Relaxed structures from a DFT study of N on Si's site at the C core of the basal 30° Shockley partial in SiC (P63mc)

They can include metastable forms and reference structures, such as a clean host or a free molecule. Learned potentials proposed many of the starting structures, and made any amorphous part.

The defect in the dipole's cell (C448NSi447, charge -1), relaxed in r2SCAN:
896
Lattice="19.1785 -20.1684 -0.681 18.2296 20.1684 0.7312 0 0 12.3107" pbc="T T T"
Si 11.85 0.258 0.047
C 19.049 -2.833 0.143
Si 20.814 -2.199 0.123
C 15.376 -0.333 0.064
C 17.269 -17.956 0.195
Si 20.832 -17.331 0.202
C 20.895 -5.352 0.235
Si 19.1 -4.727 0.218
C 13.673 -2.858 0.216
C 24.433 -2.8 0.18
Si 15.448 -2.222 0.154
Si 26.208 -2.137 0.194
C 15.551 -15.433 0.285
C 20.885 -15.44 0.252
Si 19.112 -14.807 0.261
C 19.14 -12.912 0.289
C 24.501 -12.926 0.317
Si 15.583 -12.282 0.321
Si 20.924 -12.288 0.291
C 15.589 -10.398 0.318
C 20.931 -10.397 0.3
Si 17.365 -9.767 0.297
Si 22.713 -9.763 0.322
C 12.029 -7.881 0.346
C 17.356 -7.874 0.276
C 22.705 -7.861 0.315
Si 15.572 -7.251 0.288
Si 20.916 -7.243 0.279
C 15.547 -5.367 0.254
Si 13.756 -4.744 0.289
Si 24.473 -4.697 0.274
C 13.804 -12.901 0.361
C 10.257 -10.385 0.422
C 26.288 -10.405 0.385
Si 12.035 -9.763 0.369
Si 10.252 -7.263 0.406
Si 26.285 -7.213 0.392
C 10.246 -5.388 0.404
C 26.281 -5.301 0.357
Si 10.221 -2.299 0.393
Si 28.071 -9.772 0.452
C 28.067 -7.858 0.478
Si 8.474 -4.771 0.511
Si 29.896 -4.7 0.545
C 31.674 -5.352 0.6
C 8.466 -2.897 0.584
C 29.941 -2.802 0.605
Si 8.65 0.251 0.633
C 3.212 -2.844 0.684
Si 4.988 -2.22 0.677
Si 31.755 -2.192 0.693
C 5.054 -0.325 0.776
C 31.88 -0.297 0.84
Si 3.316 0.314 0.795
Si 35.421 0.321 0.843
Si 30.143 0.345 0.911
C 3.42 2.205 0.883
C 8.84 2.12 1.007
C 30.202 2.243 1.025
Si 7.047 2.788 0.952
Si 33.739 2.847 0.963
C 7.087 4.686 1.004
Si 5.302 5.338 0.97
Si 7.112 7.857 1.043
Si 28.48 2.974 1.141
Si 10.697 5.29 1.126
Si 32.016 5.378 1.068
C 10.689 7.208 1.126
C 28.49 4.829 1.161
Si 26.71 5.425 1.239
C 26.709 7.302 1.231
Si 12.473 7.846 1.206
Si 28.488 7.912 1.169
C 12.465 9.749 1.217
Si 24.929 10.409 1.227
C 24.931 12.29 1.222
C 24.999 2.254 1.313
C 12.497 4.681 1.259
C 23.183 4.755 1.32
Si 16.075 5.345 1.324
Si 21.404 5.374 1.34
C 16.052 7.243 1.283
C 21.385 7.266 1.309
Si 17.828 7.874 1.304
Si 23.155 7.901 1.285
C 17.819 9.764 1.295
C 23.151 9.781 1.268
Si 14.249 10.386 1.264
Si 19.598 10.4 1.295
C 14.254 12.289 1.285
C 19.605 12.293 1.306
Si 12.474 12.92 1.251
Si 17.83 12.915 1.314
Si 23.162 12.913 1.276
C 17.855 14.805 1.347
C 23.175 14.794 1.312
Si 16.084 15.437 1.344
Si 21.412 15.433 1.348
Si 25.073 0.354 1.434
C 14.34 2.188 1.417
C 19.705 2.216 1.422
Si 12.523 2.781 1.352
Si 17.914 2.834 1.42
Si 23.223 2.867 1.368
C 17.865 4.724 1.354
C 16.134 17.333 1.406
Si 17.925 17.964 1.426
C 23.343 -0.297 1.521
Si 19.802 0.319 1.525
C 18.002 19.859 1.504
C 18.053 -0.322 1.559
Si 14.448 0.294 1.587
C 19.928 -17.958 1.727
Si 18.165 -17.327 1.743
C 16.374 -2.844 1.696
C 21.731 -2.822 1.684
Si 18.136 -2.211 1.663
Si 23.5 -2.181 1.682
C 12.665 -0.35 1.681
C 18.213 -15.438 1.795
Si 16.445 -14.802 1.823
Si 21.791 -14.814 1.801
C 21.817 -12.915 1.829
Si 18.25 -12.287 1.832
C 18.258 -10.4 1.835
Si 20.036 -9.766 1.835
C 14.692 -7.877 1.838
C 20.028 -7.87 1.819
Si 18.242 -7.249 1.808
C 18.22 -5.362 1.767
C 23.582 -5.335 1.815
Si 16.429 -4.736 1.774
Si 21.781 -4.717 1.767
C 27.208 -2.722 1.814
Si 12.816 -2.233 1.782
C 16.469 -12.91 1.851
Si 12.923 -12.269 1.91
Si 23.606 -12.294 1.852
C 12.926 -10.393 1.9
C 23.609 -10.396 1.868
Si 14.7 -9.765 1.861
Si 25.394 -9.762 1.914
C 25.388 -7.849 1.919
Si 12.909 -7.258 1.874
Si 23.597 -7.231 1.858
C 12.89 -5.377 1.853
Si 11.109 -4.752 1.936
Si 27.191 -4.656 1.903
Si 9.366 -9.765 1.97
C 9.363 -7.891 1.953
Si 7.59 -7.27 2.025
Si 28.966 -7.227 2.035
C 11.065 -2.834 1.954
C 7.594 -5.398 2.056
C 28.976 -5.32 2.052
Si 5.838 -4.747 2.12
Si 29.052 -2.16 2.145
Si 32.583 -4.724 2.163
C 5.864 -2.854 2.189
C 32.634 -2.826 2.232
Si 7.65 -2.254 2.152
Si 2.347 -2.208 2.234
C 7.802 -0.361 2.227
Si 34.435 -2.202 2.273
C 2.413 -0.312 2.311
Si 0.665 0.319 2.328
Si 6.015 0.288 2.301
Si 27.635 0.551 2.346
C 34.521 -0.306 2.372
Si 32.763 0.33 2.405
Si 4.341 2.821 2.439
C 29.274 -0.293 2.456
C 6.118 2.178 2.458
C 32.845 2.22 2.497
C 4.391 4.715 2.493
Si 9.779 2.725 2.628
Si 31.092 2.863 2.566
C 9.79 4.646 2.631
C 31.125 4.752 2.613
Si 8.001 5.307 2.566
C 8.007 7.221 2.588
C 27.62 2.37 2.704
Si 29.37 5.422 2.692
C 29.376 7.298 2.7
Si 9.793 7.845 2.656
C 9.788 9.753 2.681
Si 11.57 10.388 2.747
Si 25.852 2.92 2.823
C 25.828 4.793 2.796
Si 13.394 5.324 2.799
Si 24.054 5.4 2.843
C 13.375 7.228 2.761
C 18.721 7.255 2.85
C 24.044 7.285 2.821
Si 15.154 7.862 2.811
Si 20.494 7.886 2.846
Si 25.818 7.91 2.776
C 15.145 9.757 2.808
C 20.487 9.772 2.832
C 25.816 9.783 2.758
Si 16.927 10.393 2.832
Si 22.264 10.406 2.813
C 11.57 12.298 2.774
C 16.934 12.291 2.848
C 22.269 12.293 2.818
Si 15.155 12.913 2.835
Si 20.498 12.916 2.846
C 11.606 2.136 2.893
C 22.357 2.231 2.926
Si 15.238 2.82 2.944
Si 20.576 2.848 2.947
C 15.191 4.712 2.865
C 20.527 4.737 2.891
Si 18.744 5.36 2.887
C 15.18 14.807 2.868
C 20.518 14.803 2.882
Si 18.752 15.436 2.897
C 26.054 -0.247 2.987
Si 22.445 0.336 3.04
C 17.04 2.206 2.969
C 18.794 17.33 2.958
C 15.408 -0.334 3.115
C 20.699 -0.31 3.083
Si 17.15 0.309 3.077
C 19.05 -2.833 3.216
Si 15.492 -2.223 3.234
Si 20.812 -2.199 3.199
C 17.269 -17.956 3.273
Si 20.835 -17.333 3.278
C 20.886 -15.441 3.33
Si 19.112 -14.808 3.338
C 15.563 -5.375 3.331
C 20.895 -5.353 3.312
Si 19.101 -4.727 3.295
C 13.751 -2.867 3.295
C 24.449 -2.787 3.256
Si 26.236 -2.118 3.277
Si 11.791 0.25 3.283
C 15.552 -15.433 3.362
C 13.805 -12.902 3.438
C 19.14 -12.913 3.367
C 24.499 -12.924 3.394
Si 15.584 -12.285 3.398
Si 20.924 -12.289 3.368
C 15.592 -10.402 3.394
C 20.931 -10.398 3.377
Si 12.036 -9.769 3.446
Si 17.367 -9.769 3.374
Si 22.713 -9.764 3.4
C 12.033 -7.891 3.425
C 17.361 -7.878 3.353
C 22.705 -7.863 3.392
Si 15.58 -7.257 3.367
Si 20.916 -7.243 3.356
C 26.283 -5.3 3.433
Si 13.781 -4.754 3.369
Si 24.479 -4.69 3.351
C 10.256 -10.387 3.5
C 26.288 -10.405 3.463
Si 28.071 -9.771 3.53
Si 10.252 -7.282 3.479
Si 26.285 -7.213 3.468
C 10.246 -5.418 3.48
C 28.067 -7.858 3.555
Si 8.48 -4.786 3.593
Si 29.895 -4.701 3.627
Si 10.229 -2.313 3.583
C 31.673 -5.352 3.678
C 8.473 -2.914 3.662
C 29.937 -2.804 3.695
Si 5.001 -2.22 3.747
C 3.22 -2.843 3.756
Si 31.75 -2.188 3.778
C 5.077 -0.325 3.817
C 31.86 -0.293 3.936
Si 3.328 0.312 3.852
Si 8.591 0.262 3.857
Si 35.423 0.321 3.923
Si 30.102 0.353 4.006
C 3.425 2.203 3.958
Si 7.036 2.801 4.034
Si 33.739 2.847 4.04
Si 5.299 5.342 4.048
C 10.218 -0.502 4.147
C 8.81 2.14 4.095
C 30.205 2.241 4.109
C 7.08 4.695 4.082
Si 32.018 5.377 4.145
Si 7.111 7.858 4.121
Si 28.474 2.93 4.228
C 28.486 4.805 4.243
Si 10.7 5.292 4.201
C 10.691 7.209 4.203
Si 28.487 7.911 4.247
C 12.503 4.685 4.329
Si 26.712 5.419 4.317
C 26.709 7.298 4.309
Si 12.473 7.847 4.285
C 12.466 9.75 4.296
C 23.15 9.779 4.346
Si 14.249 10.386 4.341
Si 24.928 10.406 4.307
C 24.93 12.285 4.304
Si 12.473 12.92 4.328
C 24.998 2.263 4.387
Si 12.537 2.789 4.422
Si 23.224 2.867 4.444
C 17.864 4.725 4.434
C 23.182 4.756 4.397
Si 16.074 5.345 4.404
Si 21.404 5.374 4.418
C 16.052 7.243 4.362
C 21.384 7.266 4.387
Si 17.828 7.874 4.383
Si 23.154 7.9 4.362
C 17.819 9.765 4.373
Si 19.599 10.4 4.374
C 14.254 12.289 4.363
C 19.606 12.293 4.385
Si 17.831 12.915 4.393
Si 23.162 12.913 4.353
C 17.856 14.805 4.427
C 23.176 14.795 4.389
Si 16.085 15.437 4.423
Si 21.414 15.433 4.426
Si 25.112 0.371 4.494
C 14.36 2.19 4.487
C 19.706 2.217 4.502
Si 17.915 2.834 4.5
C 16.136 17.333 4.486
Si 17.927 17.963 4.508
C 18.048 -0.318 4.642
C 23.363 -0.288 4.582
Si 14.54 0.292 4.648
Si 19.798 0.321 4.606
C 18.003 19.859 4.586
Si 18.151 -2.208 4.744
C 12.854 -0.371 4.726
C 19.934 -17.961 4.805
Si 18.168 -17.33 4.821
C 18.226 -5.364 4.846
Si 21.782 -4.716 4.844
C 16.404 -2.842 4.777
C 21.733 -2.819 4.759
Si 23.504 -2.173 4.755
C 18.215 -15.44 4.873
Si 16.446 -14.804 4.901
Si 21.79 -14.812 4.879
C 16.47 -12.912 4.929
C 21.816 -12.914 4.907
Si 18.251 -12.289 4.91
Si 23.606 -12.295 4.931
C 18.259 -10.402 4.913
C 23.61 -10.397 4.947
Si 14.706 -9.774 4.939
Si 20.037 -9.767 4.913
C 14.706 -7.894 4.915
C 20.03 -7.872 4.897
Si 18.245 -7.251 4.886
Si 23.597 -7.231 4.934
C 12.931 -5.419 4.929
C 23.583 -5.335 4.889
Si 16.439 -4.736 4.854
C 27.198 -2.732 4.896
Si 12.883 -2.272 4.852
Si 12.924 -12.271 4.987
C 12.929 -10.396 4.978
Si 9.366 -9.767 5.049
Si 25.394 -9.762 4.992
C 9.365 -7.895 5.032
C 25.388 -7.849 4.997
Si 12.929 -7.281 4.952
Si 11.155 -4.83 5.006
Si 27.189 -4.659 4.981
C 11.178 -3.008 4.953
Si 7.595 -7.27 5.105
Si 28.966 -7.228 5.113
C 7.595 -5.401 5.135
C 28.974 -5.323 5.131
Si 5.84 -4.752 5.199
Si 32.585 -4.725 5.24
Si 7.62 -2.251 5.223
Si 29.023 -2.148 5.224
C 5.855 -2.867 5.266
C 32.638 -2.829 5.307
Si 2.369 -2.209 5.316
Si 34.436 -2.202 5.35
C 7.62 -0.357 5.317
C 2.44 -0.313 5.388
C 34.527 -0.307 5.447
Si 0.678 0.316 5.405
Si 5.936 0.3 5.389
C 29.162 -0.263 5.516
Si 32.774 0.331 5.474
C 6.101 2.187 5.537
Si 4.335 2.829 5.519
C 32.848 2.221 5.575
Si 31.096 2.865 5.64
C 4.387 4.72 5.571
Si 8.004 5.305 5.642
Si 9.803 2.731 5.692
C 9.797 4.648 5.707
C 31.126 4.753 5.69
C 8.008 7.219 5.666
Si 9.794 7.843 5.734
C 27.591 2.374 5.777
Si 29.371 5.424 5.762
C 13.373 7.222 5.842
C 29.377 7.299 5.775
C 9.788 9.751 5.759
C 25.815 9.783 5.838
Si 11.57 10.388 5.825
C 10.256 -0.526 5.883
C 11.639 2.145 5.947
Si 25.837 2.931 5.898
C 15.189 4.709 5.946
C 25.822 4.8 5.876
Si 13.39 5.315 5.883
Si 24.051 5.403 5.921
C 18.722 7.255 5.928
C 24.042 7.287 5.899
Si 15.153 7.86 5.89
Si 20.495 7.886 5.924
Si 25.817 7.909 5.854
C 15.144 9.755 5.886
C 20.488 9.772 5.911
Si 16.926 10.392 5.909
Si 22.266 10.407 5.891
C 11.57 12.297 5.852
C 16.933 12.289 5.925
C 22.273 12.296 5.898
Si 15.154 12.913 5.912
Si 20.501 12.918 5.926
C 15.181 14.805 5.945
C 25.948 -0.284 6.044
C 22.361 2.231 6.004
Si 15.233 2.817 6.026
Si 20.578 2.848 6.026
C 20.529 4.737 5.969
Si 18.745 5.36 5.965
C 20.524 14.805 5.962
Si 18.756 15.437 5.977
C 18.807 17.332 6.038
Si 22.457 0.336 6.109
Si 27.59 0.555 6.14
C 17.038 2.207 6.051
C 15.409 -0.329 6.222
C 20.709 -0.31 6.159
Si 11.879 0.245 6.185
Si 17.149 0.311 6.174
C 19.055 -2.833 6.3
C 24.431 -2.8 6.335
Si 15.512 -2.22 6.313
Si 20.817 -2.199 6.279
Si 26.207 -2.137 6.349
C 17.269 -17.957 6.351
Si 20.838 -17.334 6.358
C 15.552 -15.434 6.441
C 20.888 -15.443 6.408
Si 19.114 -14.809 6.417
C 19.14 -12.913 6.445
Si 20.925 -12.29 6.447
C 17.364 -7.88 6.432
Si 15.583 -7.258 6.444
Si 20.917 -7.244 6.434
C 15.571 -5.378 6.409
C 20.898 -5.353 6.39
Si 19.104 -4.728 6.374
Si 24.472 -4.697 6.43
C 13.796 -2.864 6.373
C 13.805 -12.903 6.517
C 24.502 -12.929 6.471
Si 15.584 -12.286 6.477
C 15.593 -10.405 6.474
C 20.932 -10.399 6.456
C 26.288 -10.407 6.541
Si 12.037 -9.77 6.525
Si 17.368 -9.771 6.453
Si 22.713 -9.764 6.478
C 12.036 -7.895 6.502
C 22.706 -7.862 6.47
Si 26.285 -7.213 6.547
C 26.281 -5.301 6.513
Si 13.787 -4.748 6.45
Si 10.31 -2.345 6.477
C 10.257 -10.389 6.579
Si 28.071 -9.772 6.608
C 28.067 -7.858 6.633
Si 10.256 -7.279 6.562
C 10.253 -5.428 6.558
Si 8.504 -4.773 6.657
Si 29.896 -4.7 6.7
C 8.52 -2.902 6.695
C 31.674 -5.352 6.755
C 3.247 -2.842 6.847
C 29.941 -2.802 6.76
Si 5.042 -2.224 6.844
Si 31.754 -2.192 6.848
Si 8.694 0.233 6.759
C 5.084 -0.329 6.928
Si 3.334 0.309 6.949
C 31.88 -0.297 6.995
Si 35.422 0.321 6.999
C 3.428 2.2 7.039
Si 30.142 0.345 7.067
C 8.851 2.108 7.15
Si 7.057 2.778 7.102
Si 33.739 2.846 7.118
Si 5.305 5.334 7.125
C 30.202 2.243 7.181
C 7.091 4.68 7.157
Si 32.017 5.377 7.224
Si 7.112 7.855 7.199
Si 28.48 2.974 7.296
C 28.49 4.829 7.317
Si 10.696 5.282 7.284
C 10.689 7.203 7.284
Si 28.488 7.91 7.326
C 12.493 4.666 7.417
Si 26.71 5.424 7.395
C 16.053 7.243 7.439
C 26.708 7.3 7.387
Si 12.472 7.845 7.364
Si 23.156 7.902 7.44
C 12.465 9.749 7.373
C 23.153 9.781 7.424
Si 14.249 10.385 7.419
Si 24.931 10.41 7.387
C 14.254 12.288 7.441
C 24.936 12.294 7.389
Si 12.473 12.92 7.406
Si 23.167 12.917 7.435
C 24.999 2.254 7.469
Si 12.516 2.755 7.509
Si 23.223 2.866 7.525
C 17.865 4.726 7.512
C 23.183 4.755 7.476
Si 16.075 5.345 7.482
Si 21.404 5.374 7.496
C 21.385 7.267 7.465
Si 17.828 7.874 7.46
C 17.819 9.764 7.45
Si 19.598 10.4 7.451
C 19.605 12.293 7.462
Si 17.83 12.914 7.469
C 17.855 14.804 7.503
C 23.187 14.8 7.475
Si 16.084 15.437 7.5
Si 21.424 15.434 7.508
Si 25.073 0.354 7.59
C 14.341 2.183 7.571
C 19.707 2.217 7.579
Si 17.916 2.835 7.578
C 16.135 17.333 7.562
Si 17.927 17.963 7.583
C 18.06 -0.321 7.721
C 23.343 -0.297 7.677
Si 14.452 0.285 7.736
Si 19.805 0.32 7.683
C 18.002 19.859 7.661
C 21.73 -2.822 7.843
Si 18.149 -2.21 7.828
Si 23.5 -2.181 7.839
C 12.686 -0.37 7.808
C 19.931 -17.959 7.882
Si 18.167 -17.328 7.898
C 18.226 -5.364 7.925
Si 16.438 -4.736 7.932
Si 21.78 -4.718 7.924
C 11.187 -2.913 7.909
C 16.4 -2.845 7.866
Si 12.823 -2.267 7.895
C 18.215 -15.439 7.95
Si 16.446 -14.803 7.979
Si 21.794 -14.817 7.956
C 16.47 -12.911 8.008
C 21.819 -12.917 7.985
Si 18.251 -12.288 7.988
Si 23.608 -12.297 8.008
C 18.259 -10.401 7.992
C 23.61 -10.399 8.024
Si 14.703 -9.768 8.016
Si 20.037 -9.767 7.991
C 14.699 -7.885 7.991
C 20.03 -7.872 7.975
Si 12.918 -7.259 8.026
Si 18.245 -7.251 7.964
Si 23.597 -7.231 8.014
C 12.91 -5.395 8.003
C 23.582 -5.335 7.971
C 27.207 -2.722 7.97
Si 12.923 -12.27 8.067
C 12.928 -10.396 8.057
Si 9.366 -9.765 8.128
Si 25.394 -9.763 8.07
C 9.366 -7.894 8.112
C 25.388 -7.85 8.075
Si 11.14 -4.702 8.053
Si 27.191 -4.656 8.058
Si 7.604 -7.251 8.188
Si 28.966 -7.227 8.19
C 7.622 -5.366 8.224
C 28.976 -5.32 8.207
Si 5.865 -4.737 8.282
Si 32.583 -4.724 8.318
Si 7.791 -2.249 8.315
Si 29.052 -2.16 8.3
C 5.953 -2.848 8.37
C 32.633 -2.826 8.386
Si 2.358 -2.208 8.386
Si 34.433 -2.202 8.427
C 7.848 -0.363 8.373
C 2.421 -0.313 8.462
C 34.521 -0.306 8.526
Si 0.669 0.318 8.481
Si 6.042 0.277 8.452
Si 27.635 0.551 8.502
C 29.274 -0.293 8.611
Si 32.763 0.33 8.56
C 6.133 2.167 8.612
Si 4.351 2.814 8.595
C 4.397 4.709 8.649
C 32.845 2.22 8.653
Si 31.092 2.863 8.722
Si 8.004 5.297 8.721
C 8.008 7.214 8.744
Si 9.782 2.697 8.78
C 9.789 4.628 8.788
C 31.125 4.751 8.769
Si 29.37 5.422 8.848
Si 9.793 7.841 8.812
C 9.787 9.75 8.837
C 27.62 2.37 8.859
C 13.374 7.222 8.917
C 29.376 7.298 8.857
Si 25.818 7.91 8.932
C 25.817 9.782 8.915
Si 11.569 10.387 8.903
C 11.57 12.297 8.93
C 11.584 2.081 9.05
Si 25.852 2.92 8.978
C 15.189 4.708 9.021
C 20.528 4.737 9.047
C 25.828 4.793 8.952
Si 13.391 5.315 8.954
Si 18.744 5.36 9.043
Si 24.054 5.4 8.999
C 18.722 7.255 9.006
C 24.044 7.285 8.976
Si 15.153 7.86 8.967
Si 20.494 7.886 9.002
C 15.144 9.755 8.964
C 20.488 9.772 8.988
Si 16.926 10.392 8.987
Si 22.265 10.407 8.968
C 16.933 12.29 9.003
C 22.27 12.295 8.973
Si 15.154 12.913 8.99
Si 20.499 12.917 9.002
C 15.179 14.806 9.023
C 20.521 14.803 9.036
C 26.054 -0.247 9.143
C 17.036 2.204 9.125
C 22.357 2.231 9.083
Si 15.232 2.814 9.098
Si 20.576 2.848 9.104
Si 18.754 15.436 9.052
C 18.801 17.33 9.111
C 20.699 -0.311 9.242
Si 17.142 0.307 9.234
Si 22.445 0.336 9.197
C 15.398 -0.336 9.273
C 17.269 -17.956 9.428
Si 20.837 -17.333 9.433
C 13.739 -2.863 9.448
C 19.049 -2.833 9.383
C 24.449 -2.787 9.412
Si 15.479 -2.225 9.388
Si 20.812 -2.199 9.36
Si 26.236 -2.118 9.433
Si 11.74 0.132 9.402
C 15.552 -15.433 9.518
C 20.887 -15.442 9.485
Si 19.113 -14.808 9.494
C 19.14 -12.913 9.523
C 24.502 -12.929 9.549
Si 20.925 -12.29 9.524
C 20.931 -10.398 9.533
Si 17.366 -9.768 9.53
C 17.36 -7.877 9.509
C 22.705 -7.863 9.548
Si 15.577 -7.253 9.519
Si 20.916 -7.244 9.513
C 15.559 -5.372 9.487
C 20.895 -5.353 9.47
Si 13.771 -4.745 9.511
Si 19.101 -4.728 9.453
Si 24.479 -4.69 9.507
C 13.805 -12.901 9.595
Si 15.583 -12.283 9.555
C 15.591 -10.4 9.552
C 26.288 -10.407 9.618
Si 12.036 -9.764 9.602
Si 22.713 -9.764 9.556
C 12.032 -7.886 9.578
Si 10.257 -7.265 9.628
Si 26.285 -7.213 9.624
C 10.26 -5.404 9.614
C 26.283 -5.301 9.589
C 10.257 -10.384 9.658
Si 28.071 -9.772 9.685
C 28.067 -7.858 9.71
C 31.673 -5.353 9.833
Si 8.535 -4.734 9.759
Si 29.895 -4.702 9.782
C 29.937 -2.804 9.85
C 3.232 -2.841 9.906
C 8.626 -2.815 9.932
Si 5.02 -2.219 9.898
Si 31.749 -2.188 9.933
C 5.084 -0.324 9.967
Si 8.569 0.211 10.043
Si 3.332 0.311 10.002
C 31.86 -0.293 10.091
Si 35.423 0.321 10.076
C 3.428 2.202 10.113
N 9.98 -2.189 10.236
Si 30.102 0.353 10.161
Si 7.047 2.779 10.193
Si 33.739 2.847 10.195
C 7.089 4.679 10.239
Si 5.304 5.334 10.204
C 8.834 2.092 10.26
C 30.205 2.241 10.265
Si 32.018 5.378 10.301
Si 7.113 7.855 10.276
C 10.084 -0.752 10.446
Si 28.474 2.93 10.383
C 28.486 4.805 10.399
Si 10.698 5.282 10.355
C 10.69 7.203 10.358
Si 12.472 7.844 10.439
Si 28.487 7.914 10.404
C 24.999 2.263 10.543
C 12.497 4.668 10.48
Si 26.712 5.419 10.473
C 16.052 7.241 10.517
C 21.385 7.267 10.542
C 26.71 7.298 10.464
Si 17.827 7.874 10.538
Si 23.155 7.902 10.517
C 12.465 9.748 10.45
C 17.818 9.764 10.528
C 23.152 9.782 10.501
Si 14.249 10.385 10.497
Si 19.598 10.4 10.529
Si 24.93 10.411 10.461
C 14.254 12.288 10.518
C 19.605 12.293 10.539
C 24.934 12.293 10.458
Si 12.473 12.92 10.484
Si 17.83 12.914 10.547
Si 23.164 12.917 10.507
C 23.18 14.798 10.54
C 14.348 2.182 10.641
Si 12.522 2.762 10.569
Si 23.224 2.867 10.599
C 17.863 4.723 10.589
C 23.183 4.756 10.553
Si 16.073 5.342 10.558
Si 21.405 5.375 10.573
C 17.855 14.804 10.58
Si 16.084 15.437 10.577
Si 21.418 15.434 10.578
C 16.135 17.333 10.638
C 23.364 -0.288 10.738
Si 25.112 0.371 10.65
C 19.703 2.215 10.658
Si 17.911 2.831 10.655
Si 17.926 17.964 10.659
C 18.003 19.859 10.738
C 18.038 -0.321 10.799
Si 14.505 0.286 10.793
Si 19.792 0.318 10.762
C 16.374 -2.841 10.945
C 21.734 -2.82 10.917
Si 12.784 -2.257 10.948
Si 18.133 -2.21 10.906
Si 23.505 -2.174 10.911
C 12.805 -0.369 10.879
C 19.932 -17.959 10.959
Si 18.167 -17.329 10.975
C 18.214 -15.439 11.028
Si 21.789 -14.81 11.034
Si 18.241 -7.249 11.042
C 18.218 -5.362 11.003
C 23.583 -5.335 11.045
Si 16.426 -4.734 11.009
Si 21.782 -4.716 11
Si 16.445 -14.803 11.057
C 16.469 -12.91 11.086
C 21.817 -12.913 11.062
Si 12.923 -12.268 11.143
Si 18.25 -12.287 11.066
Si 23.607 -12.296 11.086
C 12.926 -10.391 11.134
C 18.258 -10.399 11.069
C 23.61 -10.398 11.102
Si 14.7 -9.764 11.093
Si 20.036 -9.766 11.068
Si 25.394 -9.762 11.147
C 14.692 -7.877 11.069
C 20.027 -7.87 11.053
Si 12.91 -7.255 11.102
Si 23.597 -7.231 11.09
C 12.891 -5.375 11.08
Si 11.102 -4.773 11.123
Si 27.189 -4.659 11.136
C 10.984 -2.899 11.094
C 27.199 -2.732 11.051
Si 9.367 -9.758 11.204
C 9.367 -7.879 11.187
C 25.388 -7.849 11.152
Si 7.595 -7.256 11.255
Si 28.966 -7.228 11.268
C 7.6 -5.379 11.28
C 28.974 -5.323 11.286
Si 5.834 -4.75 11.352
Si 32.585 -4.725 11.395
C 5.831 -2.869 11.431
Si 7.582 -2.239 11.415
Si 29.023 -2.148 11.379
C 32.638 -2.829 11.462
Si 2.359 -2.208 11.461
Si 34.436 -2.202 11.504
C 7.578 -0.353 11.507
C 2.436 -0.312 11.538
C 34.527 -0.306 11.601
Si 0.675 0.318 11.557
Si 5.908 0.307 11.555
Si 32.774 0.331 11.629
C 29.163 -0.263 11.672
C 6.095 2.191 11.695
C 32.848 2.221 11.73
Si 4.331 2.833 11.675
C 4.386 4.722 11.727
Si 31.096 2.865 11.795
C 31.126 4.753 11.845
Si 8.005 5.302 11.799
C 8.008 7.217 11.821
C 27.591 2.374 11.932
Si 9.803 2.725 11.857
C 9.796 4.643 11.864
Si 29.371 5.425 11.917
C 29.377 7.3 11.931
Si 9.793 7.842 11.888
C 9.787 9.751 11.914
C 25.822 4.8 12.031
Si 13.388 5.312 12.031
C 13.372 7.221 11.993
Si 15.152 7.859 12.043
Si 25.819 7.912 12.008
C 15.143 9.755 12.041
C 25.818 9.786 11.991
Si 11.57 10.388 11.98
Si 22.265 10.407 12.045
C 11.57 12.297 12.007
C 22.271 12.296 12.049
C 10.212 -0.502 12.132
C 11.637 2.15 12.115
Si 25.837 2.931 12.053
C 15.187 4.707 12.099
C 20.529 4.736 12.123
Si 18.745 5.359 12.12
Si 24.051 5.404 12.076
C 18.722 7.255 12.083
C 24.043 7.288 12.054
Si 20.495 7.886 12.079
C 20.488 9.772 12.065
Si 16.926 10.392 12.064
C 16.933 12.289 12.08
Si 15.154 12.913 12.067
Si 20.499 12.917 12.078
C 15.18 14.805 12.1
C 20.521 14.804 12.112
Si 18.754 15.437 12.129
C 25.949 -0.284 12.199
C 17.03 2.202 12.206
C 22.36 2.231 12.159
Si 15.228 2.814 12.177
Si 20.577 2.847 12.18
C 18.801 17.332 12.187
C 20.707 -0.311 12.313
Si 17.131 0.305 12.326
Si 22.456 0.336 12.264
Si 27.59 0.555 12.296
